Computed values

Ca2AlGaNb2O10 [C2] / r2SCAN meta-GGA / density 4.248 g/cm³ / mean distance to the nearest neighbour 1.901 Å / lattice constant a 6.733 Å / lattice constant b 9.007 Å / lattice constant c 7.394 Å / β of the conventional cell 114.3 °
Ba₃Ge₂O₁₄SbSc₃ [No. 150] / r2SCAN meta-GGA / density 4.798 g/cm³ / mean distance to the nearest neighbour 1.972 Å / lattice constant a 8.760 Å / lattice constant c 5.406 Å / mean distance from the Sc site to its 4 nearest neighbours 1.996 Å
ordered CsNa₀.₂₅Li₀.₇₅Se [No. 121] / r2SCAN meta-GGA / density 4.063 g/cm³ / mean distance to the nearest neighbour 3.010 Å / lattice constant a 6.764 Å / lattice constant c 15.92 Å / mean distance from Na to its 4 nearest neighbours 2.846 Å / mean distance from Li to its 4 nearest neighbours 2.734 Å
ordered Ba₂ZnSb₁.₅P₀.₅ [No. 8] / HSE06 hybrid DFT / density 5.216 g/cm³ / mean distance to the nearest neighbour 2.929 Å / lattice constant a 15.46 Å / lattice constant b 6.863 Å / lattice constant c 7.165 Å / β of the conventional cell 115.7 °
AuPdZnZr [No. 216] / r2SCAN meta-GGA / density 11.20 g/cm³ / mean distance to the nearest neighbour 2.808 Å / lattice constant a 6.486 Å / mean distance from the Pd site to its 12 nearest neighbours 2.953 Å
AgS₂Sb [No. 62] / r2SCAN+D3(BJ) / density 5.262 g/cm³ / mean distance to the nearest neighbour 2.469 Å / lattice constant a 6.195 Å / lattice constant b 3.854 Å / lattice constant c 15.53 Å / mean distance from the Ag site to its 4 nearest neighbours 2.552 Å; vs lab value: AgS2Sb (miargyrite, C2/c): density 5.25 g/cm³
CdNaO₄P [No. 82] / r2SCAN meta-GGA / density 3.548 g/cm³ / mean distance to the nearest neighbour 1.741 Å / lattice constant a 5.318 Å / lattice constant c 7.624 Å / mean distance from the O site to its first shell of neighbours 1.544 Å
Pt [No. 194] / r2SCAN meta-GGA / density 21.12 g/cm³ / mean distance to the nearest neighbour 2.761 Å / lattice constant a 2.761 Å / lattice constant c 9.294 Å / shortest distance from Pt to another atom 2.761 Å; vs lab value: Pt (native platinum, Fm-3m): density 21.45 g/cm³
La₃N₄Zr₂ [No. 164] / r2SCAN meta-GGA / density 6.969 g/cm³ / mean distance to the nearest neighbour 2.392 Å / lattice constant a 3.400 Å / lattice constant c 15.59 Å / mean distance from the La site to its first shell of neighbours 2.580 Å
GePbS₃SeSn₂ [No. 6] / DFT (PBEsol) / density 5.920 g/cm³ / mean distance to the nearest neighbour 2.705 Å / lattice constant a 7.091 Å / lattice constant b 4.029 Å / lattice constant c 7.161 Å / β of the conventional cell 108.3 °
half-Heusler GeIrTa, -2% (110) biaxial strain / r2SCAN meta-GGA / density 14.14 g/cm³ / mean distance to the nearest neighbour 2.553 Å / shortest distance from Ge to its first shell of neighbours 2.553 Å / longest distance from Ge to its first shell of neighbours 2.591 Å / strain normal to the (110) plane 1.758 %
AsKLi₂ [No. 160] / r2SCAN meta-GGA / density 2.098 g/cm³ / mean distance to the nearest neighbour 2.697 Å / lattice constant a 4.455 Å / lattice constant c 17.67 Å / mean distance from the As site to its 6 nearest neighbours 2.597 Å
TaZn₂ [No. 139] / r2SCAN meta-GGA / density 11.47 g/cm³ / mean distance to the nearest neighbour 2.670 Å / lattice constant a 2.863 Å / lattice constant c 11.02 Å / mean distance from the Zn site to its 12 nearest neighbours 2.756 Å
SnTe₂ [No. 14] / r2SCAN+D3(BJ) / density 5.568 g/cm³ / mean distance to the nearest neighbour 2.775 Å / lattice constant a 7.321 Å / lattice constant b 8.737 Å / lattice constant c 7.320 Å / β of the conventional cell 107.7 °
CdS₂Sn [No. 164] / r2SCAN meta-GGA / density 5.372 g/cm³ / mean distance to the nearest neighbour 2.798 Å / lattice constant a 3.935 Å / lattice constant c 6.806 Å / mean distance from the Cd site to its 12 nearest neighbours 3.257 Å
Al₂MgO₆Zr [No. 164] / r2SCAN meta-GGA / density 4.171 g/cm³ / mean distance to the nearest neighbour 1.896 Å / lattice constant a 3.288 Å / lattice constant c 11.29 Å / mean distance from the Mg site to its 6 nearest neighbours 2.172 Å